{"formula": "α-cristobalite SiO2(101) with 4.9 NH2 per nm²", "case": "etch step (*O)3Si(NH2) + HF(g) → (*O)2SiF(NH2) + *OH (HF breaking the Si-O back bond, with a neighbouring group of the surface as the proton's relay), 1.63 nm² cell", "xc": "r2SCAN+rVV10", "remark": "the surface is metastable, as it has a lower form", "final-state length of the newly formed Si–F bond [Å]": 1.60, "final-state length of the newly formed N–H bond [Å]": 1.01, "final-state length of the newly formed O–H bond [Å]": 0.97}